Computed values

Q: What does RPBE//rev-vdW-DF2 give for the surface reaction CH3NC(CH3)(O)NCH3(ads) → Me-amd(ads) + O(ads) on Cu(111) (Me-amd: N,N'-dimethylacetamidinate)?
A: The activation barrier relative to the adsorbed reactant is 0.26 eV.

Task: estimate the r²SCAN+rVV10//rev-vdW-DF2 result for the reaction AlH(CH3)Cl* → Al(CH3)Cl* + H* on Al/Co-terminated CoAl(110) (remark: the same calculation in rev-vdW-DF2 missed its lab check; the slab's lower magnetic state isn't used).
Answer: activation barrier relative to the adsorbed reactant 0.05 eV and transition-state energy relative to the gas-phase reactant -3.00 eV

Q: What does r²SCAN+rVV10//rev-vdW-DF2 give for *AlH3 → *AlH2 + *H over W(110) (remark: the same calculation in rev-vdW-DF2 missed its lab check)?
A: The activation barrier relative to the adsorbed reactant is 0.02 eV and the transition-state energy relative to the gas-phase reactant is -3.94 eV.

Task: estimate the optB88-vdW//rev-vdW-DF2 result for *CH3C(O)2CHC(CH)O → *CH3C(O)2CC(CH)O + *H over Ru(10-15) (remark: the same calculation in rev-vdW-DF2 missed its lab check).
Answer: activation barrier relative to the adsorbed reactant 0.58 eV

Task: estimate the RPBE//rev-vdW-DF2 result for the reaction CH2CC(O)CHCCC* → CHCC(O)CHCCC* + H* on Ir(211).
Answer: activation barrier relative to the adsorbed reactant 0.88 eV

Q: What does rev-vdW-DF2 give for *CH2OH → *HCHO + *H on the Ni/Si-terminated NiSi(111) facet (remark: this method missed its lab check)?
A: The activation barrier relative to the adsorbed reactant is 0.34 eV.

Task: estimate the rev-vdW-DF2 result for the reaction Ti(N(CH3)2)2Cl2* → Ti(N(CH3)2)2Cl* + Cl* on Al-terminated Al3Ti(110) (remark: this method missed its lab check).
Answer: activation barrier relative to the adsorbed reactant 0.53 eV and transition-state energy relative to the gas-phase reactant -1.65 eV

Task: estimate the r²SCAN+rVV10//rev-vdW-DF2 result for the surface reaction SiH2OCH(CH3)2(ad) → CH3CH(CH3)O(ad) + SiH2(ad) on Si-terminated TiSi2(021) (C49 phase, axis order a < c < b) (remark: the same calculation in rev-vdW-DF2 missed its lab check).
Answer: activation barrier relative to the adsorbed reactant 0.30 eV

Q: What does r²SCAN+rVV10//rev-vdW-DF2 give for scission of surface-bound CH2CO into surface-bound CH2 and CO on Mo(321) (remark: the same calculation in rev-vdW-DF2 missed its lab check)?
A: The activation barrier relative to the adsorbed reactant is 0.85 eV and the transition-state energy relative to the gas-phase reactant is -2.45 eV.

Task: estimate the rev-vdW-DF2 result for *NiCl2 → *NiCl + *Cl on the Al/Ni-terminated NiAl(110) facet (remark: this method missed its lab check).
Answer: activation barrier relative to the adsorbed reactant 0.23 eV and transition-state energy relative to the gas-phase reactant -2.87 eV

Q: What does RPBE//rev-vdW-DF2 give for scission of surface-bound CNCO into surface-bound CN and CO on Co(0001)?
A: The activation barrier relative to the adsorbed reactant is 0.86 eV.

Task: estimate the r²SCAN+rVV10//rev-vdW-DF2 result for the reaction Si2* → 2 Si* on Si-terminated tetragonal MoSi2(112) (remark: the same calculation in rev-vdW-DF2 missed its lab check; the surface itself rearranges; the saddle has no imaginary mode on a rigid slab).
Answer: activation barrier relative to the adsorbed reactant 0.33 eV